According to DFT-HSE06, orthorhombic LaCuGaAl2 [Imm2, no. 44] (in the unit cell of LaPdGaAl2) has a DOS near EF (about ±0.2 eV) of 0.251 states/eV per atom.
At the DFT-HSE06 level, hexagonal NbB4 [P63/mmc, no. 194] shows a DOS near EF (about ±0.2 eV) of 0.194 states/eV per atom.